Simulation summary

Mo at the Cu(111)/TiN(111) coincidence interface with Ti-terminated TiN, solute coverage 1 atom per 0.66 nm², 4:3 coincidence cell, 30° rotation, TiN strained -2.4% and -2.4% by RPBE (remark: not checked against measurements; an idealized interface, with no sites tried inside the TiN) => E_seg at the most favorable segregation site, relative to a substitutional site in bulk Cu (negative if bound) -0.91 eV
Pd at the Σ19 (331) symmetric tilt boundary about the [11̄0] axis in fcc Cu, Γ = 1/1.11 atoms/nm² by RPBE (remark: the same calculation in r2SCAN missed its lab check) => E_seg at the most favorable segregation site, relative to a substitutional site in bulk Cu (negative if bound) -0.14 eV